Calculated properties

When a vacant O site near the interface of orthorhombic-phase Hf0.5Zr0.5O2(100) on amorphous SiO2 (4.5 Å into orthorhombic Hf0.5Zr0.5O2 from interface 2, site bonded to 1 Hf + 2 Zr) is calculated with TASK (remark: one site in one model; shallow levels aren't counted), the lowest-formation-energy charge state at the VBM of orthorhombic Hf0.5Zr0.5O2 is 2 e and the q_stable at E_F = E_CBM of orthorhombic Hf0.5Zr0.5O2 is -2 e.